Crystal & Space group & System & experiment & Functional & Remark & Work function [eV] \\
\hline
(110) LiIn surface & Pm$\bar{3}$m & thickness t = 18.9 Å & - & DFT (r2SCAN) & - & 3.56 \\
(100) TiPdSi$_{2}$ surface & Pmn2$_{1}$ & thickness t = 7.8 Å & - & DFT-PBE & - & 4.57 \\
(0001) Mn$_{3}$Ir surface & P6$_{3}$/mmc & thickness t = 6.0 Å & - & DFT-PBE & doubtful & 5.01 \\
Fe3Co2 & - & (0001) film, about 8 Å thick ({111} on the underlying cubic axes) & - & DFT (r2SCAN) & - & 4.43 \\
ScSbSe$_{2}$Te & R3m & freestanding sheet, 3L & - & PBE+D3(BJ) & doubtful & 5.57 \\
TaTe$_{4}$ (tantalum tetratelluride) & P4/mcc & (110) surface plane, thickness t = 9.4 Å & - & DFT-PBEsol & - & 4.11 \\
(0001) WRu$_{3}$ surface & P6$_{3}$/mmc & thickness t = 4.3 Å & - & DFT-PBEsol & - & 4.97 \\
(101) L10 AgAu surface & - & thickness t = 9.6 Å & - & RPBE & - & 4.53 \\
(111) B32 LiZn surface & - & thickness t = 3.5 Å & - & DFT-PBE & - & 2.77 \\
VTiO4 & Cmmm & (010) surface, 6.5 Å film & - & DFT-PBEsol & - & 5.17 \\
(100) BaIn$_{2}$SiGe surface & I4mm & thickness t = 9.2 Å & - & DFT (r2SCAN) & - & 3.74 \\
rock-salt ZrN & Fm-3m & (110) surface, 6.4 Å film & ZrN (Fm-3m): work function 3.9 eV & DFT-PBEsol & - & 3.03 \\